Calculated properties

| crystal | case | functional | remark | quadrupole coupling C_Q of ⁶⁷Zn [MHz] |
|---|---|---|---|---|
| InGaZnO4 in a low-density amorphous state at 5.24 g/cm³ | Zn atom (bonded to 4 O; 3.79 Å from the defect) at an O vacancy holding one H (charge +1; as H on metal; the missing O was bonded to 1 In, 2 Ga and 1 Zn; nearest metals Ga at 2.0 Å, Ga at 2.0 Å, Zn at 2.1 Å, In at 2.4 Å and Zn at 3.7 Å) | LAK on r2SCAN geometries | such values missed their lab check; a learned potential made the glass; the structure isn't a minimum in HSE06 | 27.7 |